First-principles data

bare tetragonal SrTiO3(001), TiO2-ended, ordered monolayer of the alcohol C4H10O (R-OH → RO* + H*, R = butyl, H* on a surface anion) | r2SCAN+rVV10 on rev-vdW-DF2 geometries (remark: not checked against measurements; a small difference, which magnifies errors; at one density or more, protons moved, so the layer isn't quite the equation's product) | reaction energy per added molecule (on going from 3.30 to 4.95 per nm², negative if favourable) -1.4 eV